First-principles data

formula, symmetry, system, functional, result
V2SiSb3, P-4m2, on the lattice of Ti2SiSb3, HSE06, density of states N(E) averaged over approximately E_F ± 0.2 eV 0.343 states/eV per atom
NiMn2Cr, Fm-3m, -, MACE-MPA-0 (machine-learned potential), lowest ω_opt(Γ) (< 0 if imaginary) 194.3 1/cm
ordered Sn2.5Si0.5C, R3m, -, r²SCAN, volume 22.8 A^3/atom
Zn2MgAs2, P-3m1, -, PBEsol+D3(BJ), formation energy -0.30 eV per atom